DFT results

In displaced from its lattice site in InAs at −0.5% strain was studied in GGA-PBEsol, where its E_f(FP) equals 3.48 eV. the Sn knock-on atom in germanium strained by +1.5% was studied in GGA-PBEsol, where its E_f(FP) equals 4.44 eV and its pair relaxation volume equals -3.31 Å^3. Within GGA-PBEsol, In knocked out of AlAs at +2.4% strain is found to have an E_f(FP) of 5.15 eV and a pair relaxation volume of 0.0842 Å^3. Within GGA-PBEsol, Si displaced from its lattice site in SiC at −1% strain is found to have an E_f(FP) of 13.7 eV. Within GGA-PBEsol, Cd displaced from its lattice site in GaN at −2% strain is found to have an E_f(FP) of 10.5 eV and a pair relaxation volume of 13.6 Å^3. Hg displaced from its lattice site in GaP at −2.5% strain was studied in GGA-PBEsol, where its E_f(FP) equals 4.81 eV and its pair relaxation volume equals -7.93 Å^3.